Simulation summary

According to MACE-MPA-0 (machine-learned potential), a two-dimensional (2D) nanosheet of PdTa2S3TeSe2 has an energy of mixing from PdTa2S3Se3 and PdTa2S3Te3 as such sheets of -8.928 meV/atom.